Within r2SCAN+rVV10, tetragonal Cu2WTe4 (I-42m) is found to have a calculated energy band gap of 0.77 eV. monoclinic Ca3La2Sb3O14 (C2/m) was studied in r2SCAN (remark: the magnetic order is undecided), where its maximum atomic magnetic moment μ_max equals 0.20 μB, its magnetic polarization J equals 0.04 T, its magnitude of the spin polarization at the Fermi level equals 96 % and its energy by which FM order is favored over the best competing order equals 1 meV per magnetic atom. triclinic (NH4)3NaSn4F12 (P1) was studied in r2SCAN, where its volume per atom equals 12.5 Å^3/atom. cubic La3Cu3Bi4 (I-43d) was studied in r2SCAN+rVV10, where its crystal density equals 9.52 g/cc, its energy above the convex hull of competing phases equals 9 meV atom⁻¹ and its atomization energy per atom equals 4.29 eV/atom.